Relaxed structures from a DFT study of these cases:
- a 2-atom Mg cluster on Si(100)-(2×1), with one H on each dimer atom
- a single Mg adatom on Si(100)-(2×1), with one H on each dimer atom
- a 3-atom Mg cluster on Si(100)-(2×1), with one H on each dimer atom
- a 4-atom Mg cluster on Si(100)-(2×1), with one H on each dimer atom
- a 5-atom Mg cluster on Si(100)-(2×1), with one H on each dimer atom
- a 6-atom Mg cluster on Si(100)-(2×1), with one H on each dimer atom

They can include metastable forms and reference structures, such as a clean host or a free molecule. Learned potentials proposed many of the starting structures, and made any amorphous part.

A slab (H24Mg4Si56), relaxed in r2SCAN+rVV10 with the first 32 atoms held:
84
Lattice="10.8715 0 0 0 10.8715 0 0 0 28.8" pbc="T T F"
H 0.804 0.807 2.006
H 6.238 0.805 2
H 1.911 1.913 2.006
H 7.349 1.916 2
H 3.522 3.525 2.006
H 8.956 3.523 2
H 4.629 4.631 2.006
H 10.066 4.633 2
H 0.802 6.241 2
H 6.24 6.243 2.006
H 7.347 7.349 2.006
H 1.913 7.351 2
H 3.52 8.959 2
H 8.958 8.961 2.006
H 4.631 10.069 2
H 10.064 10.067 2.006
Si -0.001 0.001 2.928
Si 5.434 0.001 2.928
Si 2.716 2.719 2.928
Si 8.152 2.719 2.928
Si -0.001 5.437 2.928
Si 5.434 5.437 2.928
Si 2.716 8.155 2.928
Si 8.152 8.155 2.928
Si 4.076 1.36 4.287
Si 9.511 1.36 4.287
Si 1.358 4.078 4.287
Si 6.793 4.078 4.287
Si 4.076 6.796 4.287
Si 9.511 6.796 4.287
Si 1.358 9.514 4.287
Si 6.793 9.514 4.287
Si 8.136 0.02 5.642
Si 5.449 2.703 5.639
Si 10.857 2.734 5.637
Si 8.172 5.419 5.634
Si 2.697 5.451 5.645
Si 0.018 8.132 5.64
Si 5.414 8.176 5.655
Si 2.735 10.858 5.654
Si 1.357 1.367 6.947
Si 4.073 4.072 6.935
Si 6.801 6.788 6.931
Si 9.517 9.512 6.926
Si 9.513 4.08 7.032
Si 6.806 1.379 7.055
Si 1.339 6.778 7.064
Si 4.074 9.519 7.086
Si 10.863 0 8.26
Si 2.712 2.733 8.281
Si 5.452 5.417 8.252
Si 8.163 8.15 8.25
Si 5.453 0.029 8.459
Si 8.177 2.736 8.452
Si 10.852 5.407 8.474
Si 2.695 8.137 8.454
Si 4.032 1.435 9.733
Si 4.131 6.718 9.69
Si 6.874 9.471 9.705
Si 1.29 9.562 9.72
Si 9.57 1.318 9.778
Si 1.402 4.024 9.824
Si 6.763 4.123 9.793
Si 9.458 6.846 9.783
Si 2.269 0.45 10.935
Si 5.871 7.722 10.908
Si 0.572 2.128 10.978
Si 4.938 3.227 10.982
Si 3.242 4.945 10.968
Si 7.565 6.025 10.952
Si 10.368 8.666 10.97
Si 8.657 10.371 10.965
Mg 8.377 2.932 11.876
Mg 10.612 5.268 11.884
H 2.613 0.089 12.345
H 5.502 8.079 12.311
H 5.298 2.858 12.392
H 2.929 5.365 12.376
H 7.885 5.721 12.393
H 10.738 8.296 12.378
H 8.265 10.716 12.371
H 0.266 2.245 12.48
Mg 1.332 3.74 13.993
Mg 9.724 2.027 14.426

A slab (H24Mg4Si56), relaxed in r2SCAN+rVV10 with the first 32 atoms held:
84
Lattice="10.8715 0 0 0 10.8715 0 0 0 28.8" pbc="T T F"
H 0.804 0.807 2.006
H 6.238 0.805 2
H 1.911 1.913 2.006
H 7.349 1.916 2
H 3.522 3.525 2.006
H 8.956 3.523 2
H 4.629 4.631 2.006
H 10.066 4.633 2
H 0.802 6.241 2
H 6.24 6.243 2.006
H 7.347 7.349 2.006
H 1.913 7.351 2
H 3.52 8.959 2
H 8.958 8.961 2.006
H 4.631 10.069 2
H 10.064 10.067 2.006
Si -0.001 0.001 2.928
Si 5.434 0.001 2.928
Si 2.716 2.719 2.928
Si 8.152 2.719 2.928
Si -0.001 5.437 2.928
Si 5.434 5.437 2.928
Si 2.716 8.155 2.928
Si 8.152 8.155 2.928
Si 4.076 1.36 4.287
Si 9.511 1.36 4.287
Si 1.358 4.078 4.287
Si 6.793 4.078 4.287
Si 4.076 6.796 4.287
Si 9.511 6.796 4.287
Si 1.358 9.514 4.287
Si 6.793 9.514 4.287
Si 8.144 0.014 5.638
Si 5.447 2.711 5.638
Si 10.855 2.739 5.642
Si 8.172 5.421 5.642
Si 2.697 5.453 5.642
Si 0.014 8.135 5.642
Si 5.422 8.163 5.638
Si 2.725 10.86 5.638
Si 1.356 1.369 6.94
Si 4.066 4.08 6.94
Si 6.802 6.794 6.94
Si 9.513 9.505 6.94
Si 6.814 1.381 7.033
Si 4.054 9.493 7.033
Si 9.527 4.094 7.062
Si 1.341 6.78 7.062
Si 10.87 0.001 8.24
Si 5.434 5.437 8.241
Si 2.695 2.741 8.256
Si 8.174 8.133 8.256
Si 5.434 0.001 8.358
Si 8.172 2.738 8.437
Si 2.697 8.136 8.437
Si 10.87 5.437 8.499
Si 4.046 1.39 9.628
Si 6.823 9.484 9.629
Si 9.6 1.339 9.726
Si 6.772 4.167 9.726
Si 4.097 6.707 9.726
Si 1.268 9.535 9.726
Si 1.417 4.019 9.816
Si 9.453 6.855 9.817
Si 2.323 0.434 10.851
Si 0.611 2.102 10.909
Si 5.001 3.113 10.852
Si 3.333 4.825 10.909
Si 7.535 6.049 10.909
Si 5.867 7.761 10.852
Si 10.258 8.771 10.909
Si 8.546 10.44 10.852
Mg 7.737 2.304 11.764
Mg 3.132 8.569 11.764
Mg 9.829 4.395 11.93
Mg 1.04 6.478 11.93
H 8.096 0.043 12.233
H 5.475 2.663 12.233
H 5.394 8.21 12.233
H 2.771 10.833 12.233
H 0.278 2.416 12.348
H 3.02 5.158 12.348
H 7.849 5.716 12.348
H 10.592 8.458 12.348

A slab (H24Mg4Si56), relaxed in r2SCAN+rVV10 with the first 32 atoms held:
84
Lattice="10.8715 0 0 0 10.8715 0 0 0 28.8" pbc="T T F"
H 0.804 0.807 2.006
H 6.238 0.805 2
H 1.911 1.913 2.006
H 7.349 1.916 2
H 3.522 3.525 2.006
H 8.956 3.523 2
H 4.629 4.631 2.006
H 10.066 4.633 2
H 0.802 6.241 2
H 6.24 6.243 2.006
H 7.347 7.349 2.006
H 1.913 7.351 2
H 3.52 8.959 2
H 8.958 8.961 2.006
H 4.631 10.069 2
H 10.064 10.067 2.006
Si -0.001 0.001 2.928
Si 5.434 0.001 2.928
Si 2.716 2.719 2.928
Si 8.152 2.719 2.928
Si -0.001 5.437 2.928
Si 5.434 5.437 2.928
Si 2.716 8.155 2.928
Si 8.152 8.155 2.928
Si 4.076 1.36 4.287
Si 9.511 1.36 4.287
Si 1.358 4.078 4.287
Si 6.793 4.078 4.287
Si 4.076 6.796 4.287
Si 9.511 6.796 4.287
Si 1.358 9.514 4.287
Si 6.793 9.514 4.287
Si 8.144 0.014 5.638
Si 5.447 2.711 5.638
Si 10.855 2.74 5.642
Si 8.173 5.421 5.642
Si 2.696 5.452 5.642
Si 0.014 8.134 5.642
Si 5.422 8.163 5.638
Si 2.725 10.86 5.638
Si 1.357 1.37 6.94
Si 4.066 4.079 6.94
Si 6.803 6.795 6.94
Si 9.512 9.504 6.939
Si 6.814 1.381 7.033
Si 4.055 9.493 7.033
Si 9.528 4.095 7.063
Si 1.341 6.779 7.063
Si -0.001 0 8.239
Si 5.434 5.437 8.239
Si 2.694 2.742 8.258
Si 8.175 8.132 8.257
Si 5.434 0.001 8.359
Si 8.172 2.738 8.438
Si 2.697 8.136 8.438
Si -0.001 5.437 8.501
Si 4.046 1.39 9.629
Si 6.823 9.484 9.629
Si 9.601 1.338 9.724
Si 6.771 4.168 9.724
Si 4.097 6.706 9.726
Si 1.268 9.535 9.726
Si 1.417 4.02 9.821
Si 9.453 6.854 9.821
Si 2.323 0.433 10.852
Si 0.609 2.101 10.912
Si 5.004 3.112 10.853
Si 3.335 4.825 10.913
Si 7.535 6.047 10.912
Si 5.867 7.761 10.852
Si 10.258 8.773 10.912
Si 8.546 10.442 10.853
Mg 7.746 2.312 11.759
Mg 3.135 8.572 11.756
Mg 9.836 4.402 11.92
Mg 1.046 6.484 11.92
H 8.097 0.049 12.233
H 5.483 2.664 12.233
H 5.39 8.211 12.232
H 2.772 10.828 12.233
H 0.275 2.412 12.351
H 3.023 5.161 12.351
H 7.846 5.713 12.351
H 10.595 8.46 12.351

A slab (H24Mg4Si56), relaxed in r2SCAN+rVV10 with the first 32 atoms held:
84
Lattice="10.8715 0 0 0 10.8715 0 0 0 28.8" pbc="T T F"
H 0.804 0.807 2.006
H 6.238 0.805 2
H 1.911 1.913 2.006
H 7.349 1.916 2
H 3.522 3.525 2.006
H 8.956 3.523 2
H 4.629 4.631 2.006
H 10.066 4.633 2
H 0.802 6.241 2
H 6.24 6.243 2.006
H 7.347 7.349 2.006
H 1.913 7.351 2
H 3.52 8.959 2
H 8.958 8.961 2.006
H 4.631 10.069 2
H 10.064 10.067 2.006
Si -0.001 0.001 2.928
Si 5.434 0.001 2.928
Si 2.716 2.719 2.928
Si 8.152 2.719 2.928
Si -0.001 5.437 2.928
Si 5.434 5.437 2.928
Si 2.716 8.155 2.928
Si 8.152 8.155 2.928
Si 4.076 1.36 4.287
Si 9.511 1.36 4.287
Si 1.358 4.078 4.287
Si 6.793 4.078 4.287
Si 4.076 6.796 4.287
Si 9.511 6.796 4.287
Si 1.358 9.514 4.287
Si 6.793 9.514 4.287
Si 8.135 0.023 5.641
Si 5.457 2.702 5.641
Si 10.859 2.731 5.63
Si 8.164 5.425 5.629
Si 2.695 5.454 5.64
Si 0.015 8.133 5.64
Si 5.418 8.172 5.65
Si 2.734 10.856 5.65
Si 1.353 1.364 6.949
Si 4.075 4.078 6.928
Si 6.797 6.791 6.949
Si 9.511 9.513 6.928
Si 9.511 4.077 7.026
Si 6.814 1.38 7.07
Si 1.337 6.776 7.069
Si 4.076 9.514 7.08
Si 2.719 2.737 8.262
Si 5.432 5.418 8.263
Si 8.17 8.157 8.262
Si 10.85 10.87 8.263
Si 5.455 0.022 8.449
Si 2.696 8.135 8.447
Si 8.193 2.76 8.48
Si 10.83 5.397 8.478
Si 4.04 1.431 9.71
Si 4.109 6.725 9.709
Si 1.286 9.547 9.71
Si 6.864 9.479 9.71
Si 9.582 1.315 9.798
Si 1.399 4.004 9.795
Si 6.749 4.15 9.798
Si 9.436 6.837 9.796
Mg 9.509 4.08 10.759
Si 2.327 0.388 10.929
Si 5.818 7.769 10.928
Si 0.638 2.077 10.961
Si 4.946 3.211 10.962
Si 3.204 4.943 10.96
Si 7.507 6.081 10.963
Si 10.379 8.637 10.961
Si 8.647 10.379 10.96
Mg 7.689 2.251 12.171
Mg 0.459 5.891 12.192
H 5.424 8.164 12.316
H 2.721 10.867 12.317
H 0.31 2.407 12.399
H 5.381 2.79 12.358
H 2.77 5.366 12.356
H 7.835 5.753 12.399
H 10.805 8.198 12.356
H 8.228 10.811 12.357
Mg 9.523 4.052 13.881

A slab (H24Mg4Si56), relaxed in r2SCAN+rVV10 with the first 32 atoms held:
84
Lattice="10.8715 0 0 0 10.8715 0 0 0 28.8" pbc="T T F"
H 0.804 0.807 2.006
H 6.238 0.805 2
H 1.911 1.913 2.006
H 7.349 1.916 2
H 3.522 3.525 2.006
H 8.956 3.523 2
H 4.629 4.631 2.006
H 10.066 4.633 2
H 0.802 6.241 2
H 6.24 6.243 2.006
H 7.347 7.349 2.006
H 1.913 7.351 2
H 3.52 8.959 2
H 8.958 8.961 2.006
H 4.631 10.069 2
H 10.064 10.067 2.006
Si -0.001 0.001 2.928
Si 5.434 0.001 2.928
Si 2.716 2.719 2.928
Si 8.152 2.719 2.928
Si -0.001 5.437 2.928
Si 5.434 5.437 2.928
Si 2.716 8.155 2.928
Si 8.152 8.155 2.928
Si 4.076 1.36 4.287
Si 9.511 1.36 4.287
Si 1.358 4.078 4.287
Si 6.793 4.078 4.287
Si 4.076 6.796 4.287
Si 9.511 6.796 4.287
Si 1.358 9.514 4.287
Si 6.793 9.514 4.287
Si 8.136 0.023 5.641
Si 5.457 2.702 5.64
Si 10.86 2.73 5.63
Si 8.163 5.426 5.63
Si 2.695 5.454 5.64
Si 0.016 8.132 5.64
Si 2.733 10.856 5.65
Si 5.418 8.172 5.65
Si 1.354 1.364 6.949
Si 4.078 4.079 6.926
Si 6.797 6.792 6.949
Si 9.511 9.512 6.926
Si 9.511 4.078 7.024
Si 6.814 1.38 7.07
Si 1.338 6.776 7.069
Si 4.075 9.514 7.079
Si 2.721 2.738 8.26
Si 5.432 5.421 8.263
Si 8.169 8.157 8.263
Si 10.852 10.868 8.26
Si 5.454 0.023 8.448
Si 2.695 8.136 8.448
Si 8.193 2.761 8.477
Si 10.828 5.397 8.478
Si 4.041 1.432 9.71
Si 4.108 6.727 9.709
Si 1.286 9.548 9.711
Si 6.863 9.482 9.709
Si 9.587 1.315 9.791
Si 1.404 4.004 9.791
Si 6.748 4.153 9.795
Si 9.437 6.843 9.796
Mg 9.505 4.087 10.754
Si 2.326 0.392 10.927
Si 5.818 7.772 10.926
Si 0.637 2.081 10.957
Si 4.949 3.211 10.961
Si 3.208 4.942 10.957
Si 7.505 6.085 10.961
Si 10.378 8.642 10.962
Si 8.648 10.384 10.957
Mg 7.695 2.247 12.186
Mg 0.475 5.897 12.183
H 2.719 0 12.317
H 5.425 8.166 12.315
H 0.309 2.41 12.396
H 5.39 2.788 12.356
H 2.768 5.362 12.353
H 7.839 5.752 12.393
H 10.8 8.202 12.357
H 8.226 10.825 12.351
Mg 9.567 4.027 13.85

A slab (H24Mg4Si56), relaxed in r2SCAN+rVV10 with the first 32 atoms held:
84
Lattice="10.8715 0 0 0 10.8715 0 0 0 28.8" pbc="T T F"
H 0.804 0.807 2.006
H 6.238 0.805 2
H 1.911 1.913 2.006
H 7.349 1.916 2
H 3.522 3.525 2.006
H 8.956 3.523 2
H 4.629 4.631 2.006
H 10.066 4.633 2
H 0.802 6.241 2
H 6.24 6.243 2.006
H 7.347 7.349 2.006
H 1.913 7.351 2
H 3.52 8.959 2
H 8.958 8.961 2.006
H 4.631 10.069 2
H 10.064 10.067 2.006
Si -0.001 0.001 2.928
Si 5.434 0.001 2.928
Si 2.716 2.719 2.928
Si 8.152 2.719 2.928
Si -0.001 5.437 2.928
Si 5.434 5.437 2.928
Si 2.716 8.155 2.928
Si 8.152 8.155 2.928
Si 4.076 1.36 4.287
Si 9.511 1.36 4.287
Si 1.358 4.078 4.287
Si 6.793 4.078 4.287
Si 4.076 6.796 4.287
Si 9.511 6.796 4.287
Si 1.358 9.514 4.287
Si 6.793 9.514 4.287
Si 10.856 2.74 5.641
Si 2.701 5.447 5.643
Si 8.18 5.416 5.631
Si 0.017 8.136 5.642
Si 5.416 8.175 5.644
Si 2.736 10.858 5.643
Si 8.125 0.024 5.651
Si 5.443 2.699 5.652
Si 1.374 1.375 6.933
Si 6.802 6.788 6.912
Si 9.502 9.506 6.933
Si 4.059 4.064 6.953
Si 6.781 1.359 7.086
Si 9.522 4.09 7.058
Si 1.354 6.791 7.053
Si 4.069 9.514 7.07
Si 10.859 0.022 8.226
Si 5.451 5.431 8.228
Si 2.685 2.733 8.311
Si 8.149 8.136 8.26
Si 8.16 2.737 8.44
Si 2.726 8.129 8.444
Si 5.404 0.001 8.488
Si 0.014 5.44 8.467
Si 9.586 1.334 9.697
Si 6.747 4.14 9.711
Si 4.127 6.678 9.699
Si 6.838 9.438 9.732
Si 1.307 9.587 9.693
Si 4.007 1.437 9.776
Si 1.41 4.079 9.823
Si 9.458 6.833 9.757
Si 4.927 3.269 10.936
Si 5.944 7.584 10.896
Si 10.285 8.731 10.86
Si 8.613 10.442 10.908
Si 2.151 0.561 10.951
Si 0.465 2.253 10.992
Si 3.239 4.934 11.049
Si 7.664 5.912 10.954
H 10.693 8.477 12.316
Mg 1.935 8.694 12.31
H 8.296 10.777 12.329
H 2.414 0.049 12.367
H 10.87 2.501 12.392
H 5.253 2.915 12.375
H 7.989 5.553 12.369
H 5.536 7.838 12.351
Mg 0.74 5.224 12.52
Mg 3.754 6.665 13.034
Mg 3.161 3.816 13.588
H 4.229 5.322 14.195

A slab (H24Mg4Si56), relaxed in PBEsol with the first 32 atoms held:
84
Lattice="10.8715 0 0 0 10.8715 0 0 0 28.8" pbc="T T F"
H 0.804 0.807 2.006
H 6.238 0.805 2
H 1.911 1.913 2.006
H 7.349 1.916 2
H 3.522 3.525 2.006
H 8.956 3.523 2
H 4.629 4.631 2.006
H 10.066 4.633 2
H 0.802 6.241 2
H 6.24 6.243 2.006
H 7.347 7.349 2.006
H 1.913 7.351 2
H 3.52 8.959 2
H 8.958 8.961 2.006
H 4.631 10.069 2
H 10.064 10.067 2.006
Si -0.001 0.001 2.928
Si 5.434 0.001 2.928
Si 2.716 2.719 2.928
Si 8.152 2.719 2.928
Si -0.001 5.437 2.928
Si 5.434 5.437 2.928
Si 2.716 8.155 2.928
Si 8.152 8.155 2.928
Si 4.076 1.36 4.287
Si 9.511 1.36 4.287
Si 1.358 4.078 4.287
Si 6.793 4.078 4.287
Si 4.076 6.796 4.287
Si 9.511 6.796 4.287
Si 1.358 9.514 4.287
Si 6.793 9.514 4.287
Si 8.143 0.013 5.635
Si 5.447 2.71 5.635
Si 10.856 2.738 5.637
Si 8.171 5.423 5.637
Si 2.698 5.451 5.637
Si 0.013 8.136 5.637
Si 5.422 8.164 5.635
Si 2.726 10.861 5.635
Si 1.359 1.371 6.936
Si 4.065 4.077 6.936
Si 6.804 6.797 6.936
Si 9.51 9.503 6.936
Si 6.813 1.38 7.027
Si 9.528 4.095 7.048
Si 1.341 6.78 7.048
Si 4.055 9.494 7.027
Si 10.87 0.001 8.23
Si 5.434 5.437 8.23
Si 2.695 2.741 8.256
Si 8.174 8.133 8.257
Si 5.434 0.001 8.353
Si 8.173 2.74 8.42
Si 2.696 8.134 8.42
Si 10.87 5.437 8.479
Si 4.047 1.388 9.625
Si 6.821 9.486 9.626
Si 9.599 1.342 9.707
Si 6.775 4.166 9.707
Si 4.093 6.708 9.708
Si 1.269 9.532 9.708
Si 1.41 4.026 9.807
Si 9.46 6.848 9.807
Si 2.315 0.432 10.838
Si 5.004 3.12 10.839
Si 5.865 7.753 10.838
Si 8.553 10.443 10.839
Si 0.61 2.099 10.888
Si 3.338 4.824 10.888
Si 7.532 6.048 10.888
Si 10.258 8.777 10.888
Mg 7.747 2.314 11.716
Mg 9.835 4.402 11.726
Mg 1.042 6.48 11.724
Mg 3.129 8.567 11.714
H 8.125 0.033 12.242
H 5.467 2.692 12.241
H 5.404 8.181 12.242
H 2.743 10.843 12.241
H 0.248 2.431 12.331
H 3.004 5.187 12.331
H 7.864 5.686 12.331
H 10.621 8.443 12.331

A slab (H24Mg4Si56), relaxed in rev-vdW-DF2 with the first 32 atoms held:
84
Lattice="10.8715 0 0 0 10.8715 0 0 0 28.8" pbc="T T F"
H 0.804 0.807 2.006
H 6.238 0.805 2
H 1.911 1.913 2.006
H 7.349 1.916 2
H 3.522 3.525 2.006
H 8.956 3.523 2
H 4.629 4.631 2.006
H 10.066 4.633 2
H 0.802 6.241 2
H 6.24 6.243 2.006
H 7.347 7.349 2.006
H 1.913 7.351 2
H 3.52 8.959 2
H 8.958 8.961 2.006
H 4.631 10.069 2
H 10.064 10.067 2.006
Si -0.001 0.001 2.928
Si 5.434 0.001 2.928
Si 2.716 2.719 2.928
Si 8.152 2.719 2.928
Si -0.001 5.437 2.928
Si 5.434 5.437 2.928
Si 2.716 8.155 2.928
Si 8.152 8.155 2.928
Si 4.076 1.36 4.287
Si 9.511 1.36 4.287
Si 1.358 4.078 4.287
Si 6.793 4.078 4.287
Si 4.076 6.796 4.287
Si 9.511 6.796 4.287
Si 1.358 9.514 4.287
Si 6.793 9.514 4.287
Si 8.143 0.016 5.648
Si 5.449 2.71 5.648
Si 5.419 8.164 5.649
Si 2.726 10.858 5.649
Si 10.854 2.738 5.652
Si 8.171 5.421 5.652
Si 2.698 5.454 5.652
Si 0.015 8.136 5.652
Si 1.353 1.364 6.956
Si 4.072 4.083 6.956
Si 6.797 6.792 6.957
Si 9.515 9.51 6.956
Si 6.811 1.377 7.057
Si 9.521 4.089 7.081
Si 1.347 6.786 7.081
Si 4.056 9.495 7.058
Si 10.869 0.002 8.276
Si 2.703 2.734 8.267
Si 5.434 5.437 8.276
Si 8.166 8.142 8.268
Si 5.434 0.001 8.402
Si 8.165 2.732 8.468
Si 10.87 5.437 8.506
Si 2.702 8.141 8.471
Si 4.04 1.397 9.675
Si 6.828 9.479 9.676
Si 9.582 1.331 9.768
Si 1.419 4.019 9.802
Si 6.763 4.149 9.767
Si 4.107 6.724 9.768
Si 9.452 6.857 9.802
Si 1.285 9.546 9.768
Si 2.299 0.466 10.903
Si 0.588 2.141 10.931
Si 4.972 3.136 10.904
Si 3.298 4.847 10.933
Si 7.573 6.026 10.931
Si 5.899 7.737 10.904
Si 10.28 8.736 10.932
Si 8.569 10.411 10.904
Mg 7.758 2.326 11.987
Mg 3.118 8.556 11.987
H 2.719 0.048 12.314
H 5.392 2.713 12.314
Mg 9.845 4.413 12.261
Mg 1.032 6.472 12.252
H 5.482 8.156 12.316
H 8.147 10.83 12.314
H 0.265 2.472 12.382
H 2.965 5.17 12.383
H 7.903 5.703 12.382
H 10.603 8.405 12.383

A slab (H24Mg4Si56), relaxed in PBEsol with the first 32 atoms held:
84
Lattice="10.8715 0 0 0 10.8715 0 0 0 28.8" pbc="T T F"
H 0.804 0.807 2.006
H 6.238 0.805 2
H 1.911 1.913 2.006
H 7.349 1.916 2
H 3.522 3.525 2.006
H 8.956 3.523 2
H 4.629 4.631 2.006
H 10.066 4.633 2
H 0.802 6.241 2
H 6.24 6.243 2.006
H 7.347 7.349 2.006
H 1.913 7.351 2
H 3.52 8.959 2
H 8.958 8.961 2.006
H 4.631 10.069 2
H 10.064 10.067 2.006
Si -0.001 0.001 2.928
Si 5.434 0.001 2.928
Si 2.716 2.719 2.928
Si 8.152 2.719 2.928
Si -0.001 5.437 2.928
Si 5.434 5.437 2.928
Si 2.716 8.155 2.928
Si 8.152 8.155 2.928
Si 4.076 1.36 4.287
Si 9.511 1.36 4.287
Si 1.358 4.078 4.287
Si 6.793 4.078 4.287
Si 4.076 6.796 4.287
Si 9.511 6.796 4.287
Si 1.358 9.514 4.287
Si 6.793 9.514 4.287
Si 8.134 0.023 5.634
Si 5.456 2.701 5.634
Si 10.858 2.731 5.629
Si 8.165 5.425 5.629
Si 2.695 5.455 5.634
Si 0.016 8.133 5.634
Si 5.416 8.173 5.647
Si 2.735 10.854 5.647
Si 1.354 1.363 6.942
Si 4.075 4.078 6.915
Si 6.796 6.793 6.942
Si 9.511 9.514 6.915
Si 9.511 4.078 7.025
Si 6.807 1.374 7.059
Si 1.344 6.782 7.058
Si 4.076 9.514 7.076
Si 2.722 2.736 8.248
Si 5.428 5.42 8.248
Si 8.168 8.161 8.247
Si 10.852 10.867 8.248
Si 5.451 0.019 8.442
Si 2.699 8.138 8.441
Si 8.182 2.748 8.458
Si 10.841 5.408 8.457
Si 4.035 1.43 9.697
Si 4.115 6.727 9.696
Si 6.862 9.473 9.697
Si 1.287 9.553 9.696
Si 9.581 1.311 9.765
Si 1.405 4.007 9.764
Si 6.744 4.148 9.763
Si 9.439 6.844 9.762
Mg 9.509 4.079 10.695
Si 2.313 0.404 10.912
Si 0.626 2.091 10.929
Si 4.938 3.218 10.927
Si 3.214 4.936 10.926
Si 7.521 6.067 10.927
Si 5.834 7.754 10.912
Si 10.373 8.647 10.927
Si 8.654 10.371 10.926
Mg 7.685 2.245 12.076
Mg 0.465 5.897 12.092
H 2.704 0.013 12.315
H 5.379 2.807 12.338
H 2.777 5.346 12.338
H 5.442 8.146 12.314
H 10.786 8.205 12.337
H 8.247 10.807 12.339
H 0.245 2.473 12.365
H 7.905 5.684 12.36
Mg 9.512 4.066 13.785

A slab (H24Mg4Si56), relaxed in rev-vdW-DF2 with the first 32 atoms held:
84
Lattice="10.8715 0 0 0 10.8715 0 0 0 28.8" pbc="T T F"
H 0.804 0.807 2.006
H 6.238 0.805 2
H 1.911 1.913 2.006
H 7.349 1.916 2
H 3.522 3.525 2.006
H 8.956 3.523 2
H 4.629 4.631 2.006
H 10.066 4.633 2
H 0.802 6.241 2
H 6.24 6.243 2.006
H 7.347 7.349 2.006
H 1.913 7.351 2
H 3.52 8.959 2
H 8.958 8.961 2.006
H 4.631 10.069 2
H 10.064 10.067 2.006
Si -0.001 0.001 2.928
Si 5.434 0.001 2.928
Si 2.716 2.719 2.928
Si 8.152 2.719 2.928
Si -0.001 5.437 2.928
Si 5.434 5.437 2.928
Si 2.716 8.155 2.928
Si 8.152 8.155 2.928
Si 4.076 1.36 4.287
Si 9.511 1.36 4.287
Si 1.358 4.078 4.287
Si 6.793 4.078 4.287
Si 4.076 6.796 4.287
Si 9.511 6.796 4.287
Si 1.358 9.514 4.287
Si 6.793 9.514 4.287
Si 10.855 2.734 5.643
Si 8.167 5.422 5.643
Si 8.135 0.025 5.651
Si 5.458 2.702 5.651
Si 2.694 5.454 5.65
Si 0.015 8.132 5.65
Si 5.419 8.171 5.659
Si 2.733 10.857 5.659
Si 4.075 4.078 6.946
Si 9.511 9.513 6.946
Si 1.352 1.365 6.967
Si 6.798 6.79 6.966
Si 6.821 1.388 7.09
Si 9.511 4.078 7.059
Si 1.33 6.768 7.089
Si 4.076 9.514 7.094
Si 10.852 0 8.293
Si 2.717 2.736 8.293
Si 5.434 5.42 8.293
Si 8.169 8.155 8.293
Si 5.457 0.024 8.468
Si 8.194 2.76 8.525
Si 10.829 5.396 8.523
Si 2.694 8.133 8.467
Si 4.047 1.426 9.743
Si 4.103 6.73 9.742
Si 1.291 9.542 9.743
Si 6.859 9.485 9.743
Si 9.591 1.318 9.837
Si 1.397 3.996 9.835
Si 6.752 4.159 9.836
Si 9.429 6.835 9.834
Mg 9.51 4.079 10.874
Si 2.348 0.368 10.984
Si 0.654 2.062 11.017
Si 4.944 3.217 11.002
Si 3.205 4.939 11
Si 7.493 6.095 11.017
Si 5.799 7.789 10.984
Si 10.374 8.64 11.002
Si 8.652 10.379 11.002
Mg 7.685 2.247 12.295
Mg 0.463 5.897 12.315
H 5.372 2.795 12.408
H 2.778 5.361 12.406
H 5.387 8.201 12.373
H 10.799 8.209 12.406
H 2.759 10.83 12.374
H 8.232 10.803 12.409
H 0.304 2.415 12.457
H 7.847 5.742 12.454
Mg 9.521 4.053 14.059

A slab (H24Mg5Si56), relaxed in r2SCAN+rVV10 with the first 32 atoms held:
85
Lattice="10.8715 0 0 0 10.8715 0 0 0 28.8" pbc="T T F"
H 0.804 0.807 2.006
H 6.238 0.805 2
H 1.911 1.913 2.006
H 7.349 1.916 2
H 3.522 3.525 2.006
H 8.956 3.523 2
H 4.629 4.631 2.006
H 10.066 4.633 2
H 0.802 6.241 2
H 6.24 6.243 2.006
H 7.347 7.349 2.006
H 1.913 7.351 2
H 3.52 8.959 2
H 8.958 8.961 2.006
H 4.631 10.069 2
H 10.064 10.067 2.006
Si -0.001 0.001 2.928
Si 5.434 0.001 2.928
Si 2.716 2.719 2.928
Si 8.152 2.719 2.928
Si -0.001 5.437 2.928
Si 5.434 5.437 2.928
Si 2.716 8.155 2.928
Si 8.152 8.155 2.928
Si 4.076 1.36 4.287
Si 9.511 1.36 4.287
Si 1.358 4.078 4.287
Si 6.793 4.078 4.287
Si 4.076 6.796 4.287
Si 9.511 6.796 4.287
Si 1.358 9.514 4.287
Si 6.793 9.514 4.287
Si 8.129 0.019 5.649
Si 5.452 2.695 5.649
Si 10.851 2.744 5.644
Si 8.177 5.418 5.644
Si 2.692 5.457 5.647
Si 0.019 8.13 5.647
Si 5.416 8.179 5.647
Si 2.741 10.854 5.647
Si 1.363 1.368 6.92
Si 4.065 4.073 6.926
Si 6.802 6.801 6.921
Si 9.506 9.503 6.926
Si 6.789 1.356 7.087
Si 9.514 4.081 7.08
Si 1.353 6.791 7.086
Si 4.081 9.52 7.086
Si 10.869 0.006 8.223
Si 5.439 5.435 8.223
Si 2.71 2.721 8.268
Si 8.155 8.148 8.268
Si 5.436 0.003 8.506
Si 8.154 2.721 8.468
Si 10.865 5.432 8.497
Si 2.718 8.156 8.473
Si 9.577 1.289 9.704
Si 6.722 4.144 9.704
Si 4.157 6.728 9.702
Si 1.29 9.595 9.702
Si 4.002 1.433 9.756
Si 1.407 4.007 9.766
Si 9.44 6.845 9.767
Si 6.866 9.44 9.757
Si 3.236 4.937 10.927
Si 10.37 8.674 10.927
Si 2.2 0.5 10.967
Si 0.484 2.192 10.964
Si 4.942 3.235 10.957
Si 7.625 5.922 10.965
Si 5.933 7.638 10.967
Si 8.669 10.381 10.957
H 2.938 5.465 12.33
H 0.032 8.377 12.329
H 2.562 0.095 12.365
H 0.066 2.535 12.362
H 5.33 2.9 12.364
H 7.967 5.502 12.363
H 5.528 7.999 12.366
H 8.333 10.769 12.364
Mg 0.379 5.836 13.352
Mg 8.953 7.929 13.939
Mg 2.47 3.537 13.96
Mg 3.367 6.487 14.434
Mg 1.029 8.822 14.437
